gas-phase protonolysis SnCl2 + CH3CH(CH3)OH → Sn(CH3CH(CH3)O)Cl + HCl / ωB97X-D3(BJ) / length of the reacting Sn–Cl bond in the first reactant: 2.35 angstrom / first-reactant Mayer bond order for the Sn–Cl bond that undergoes reaction: 1.01 / Hirshfeld partial charge on the Sn atom of the first reactant: 0.49 e / length of the hydrogen–oxygen bond that reacts in the second reactant: 0.96 angstrom / second-reactant Mayer bond order for the H–O bond that undergoes reaction: 0.98